Computed values

Q: What does PBE0@PBE give for a sheet of SnGeS2 (remark: doubtful)?
A: The ionization energy is 5.02 eV.

Task: estimate the HSE03 result for a two-dimensional (2D) nanosheet of InBiSeTe2 (remark: doubtful).
Answer: ionization energy 5.88 eV

Q: What does r²SCAN give for a sheet of TiSnS4 (-1.2% biaxial strain in its plane)?
A: The ionization energy is 6.62 eV.

Task: estimate the HSE06@PBE result for a two-dimensional (2D) nanosheet of antimony trisulfide (uniaxial Δa/a_0 = +1.6%, with a the shortest lattice vector).
Answer: ionization energy 6.24 eV

Task: estimate the revPBE result for a two-dimensional (2D) nanosheet of ReWS2Se2 (remark: doubtful).
Answer: ionization energy 3.90 eV

Q: What does GGA-PBEsol give for a sheet of HgCdCl4?
A: The ionization energy is 7.58 eV.

Task: estimate the GGA-PBEsol result for a two-dimensional (2D) nanosheet of ZrSnF6.
Answer: ionization energy 6.99 eV

Q: What does DFT-LDA give for a two-dimensional (2D) nanosheet of thallium(I) sulfide?
A: The ionization energy is 4.88 eV.

Task: estimate the rev-vdW-DF2 result for a two-dimensional (2D) nanosheet of germanium monosulfide.
Answer: ionization energy 5.28 eV

Task: estimate the r²SCAN result for a sheet of In4TeSeS2 (remark: doubtful).
Answer: ionization energy 5.91 eV

Q: What does HSE06@PBE give for a two-dimensional (2D) nanosheet of gallium telluride (in-plane ε_xx = ε_yy = -2.4%)?
A: The ionization energy is 5.49 eV.

Q: What does WC give for a two-dimensional (2D) nanosheet of BiCdSe2Cl?
A: The ionization energy is 5.61 eV.

Q: What does DFT-LDA give for a two-dimensional (2D) nanosheet of zirconium disulfide (uniaxially strained in-plane by +2.4%, normal to a shortest lattice vector)?
A: The ionization energy is 6.37 eV.

Q: What does WC give for a two-dimensional (2D) nanosheet of ReVS4 (in the WReS4 lattice)?
A: The ionization energy is 5.60 eV.

Task: estimate the r²SCAN result for a two-dimensional (2D) nanosheet of MoW2S6.
Answer: ionization energy 5.96 eV

Task: estimate the HSE06@PBE result for a two-dimensional (2D) nanosheet of MoSeTe (+3% uniaxial strain along the shortest lattice vector, other dimensions fixed) (remark: doubtful).
Answer: ionization energy 4.96 eV

Q: What does GGA-PBE give for a two-dimensional (2D) nanosheet of SnSSe?
A: The ionization energy is 6.13 eV.

Task: estimate the r²SCAN result for a two-dimensional (2D) nanosheet of HSnPO3.
Answer: ionization energy 6.40 eV

Q: What does DFT-LDA give for a two-dimensional (2D) nanosheet of tin monosulfide?
A: The ionization energy is 4.65 eV.

Task: estimate the HSE result for a two-dimensional (2D) nanosheet of AlPN2 (in-plane ε_xx = ε_yy = -0.8%).
Answer: ionization energy 6.79 eV

Task: estimate the DFT-LDA result for a two-dimensional (2D) nanosheet of PbMgO2 (remark: doubtful).
Answer: ionization energy 5.32 eV

Task: estimate the GGA-PBEsol result for a sheet of Ga2Te2ClI (+1.5% biaxial strain in its plane) (remark: doubtful).
Answer: ionization energy 6.15 eV

Q: What does revPBE+D3(BJ) give for a two-dimensional (2D) nanosheet of ordered InSe0.5S0.5 (remark: doubtful)?
A: The ionization energy is 6.26 eV.

Q: What does DFT-LDA give for a two-dimensional (2D) nanosheet of ordered Hg0.5Zn0.5Cl2 (in the HgZnBr4 lattice)?
A: The ionization energy is 7.65 eV.

Q: What does GGA-PBEsol give for a two-dimensional (2D) nanosheet of ordered In0.75Ga0.25Te0.5Se0.5 (uniaxially strained in-plane by -1%, normal to a shortest lattice vector) (remark: doubtful)?
A: The ionization energy is 5.64 eV.

Task: estimate the DFT-LDA result for a sheet of ZrNCl (+1.5% uniaxial strain in its plane, at right angles to a shortest lattice vector, other dimensions held).
Answer: ionization energy 6.97 eV

Q: What does GGA-PBEsol give for a two-dimensional (2D) nanosheet of SbVC2 (in-plane ε_xx = ε_yy = +1.2%) (remark: doubtful)?
A: The ionization energy is 5.85 eV.

Q: What does r²SCAN give for a sheet of Sn3GeS8 (+3% uniaxial strain along a shortest lattice vector)?
A: The ionization energy is 7.05 eV.

Q: What does r²SCAN+D4 give for a sheet of GaP (on the lattice of GaAs)?
A: The ionization energy is 5.54 eV.

Q: What does r²SCAN give for a two-dimensional (2D) nanosheet of scandium(III) telluride?
A: The ionization energy is 5.69 eV.

Task: estimate the GGA-PBEsol result for a sheet of Hf2ZrS6 (+0.75% biaxial strain in its plane).
Answer: ionization energy 6.39 eV

Task: estimate the r²SCAN result for a two-dimensional (2D) nanosheet of ordered W0.5Mo0.5STe (in-plane ε_xx = ε_yy = +4.8%).
Answer: ionization energy 5.24 eV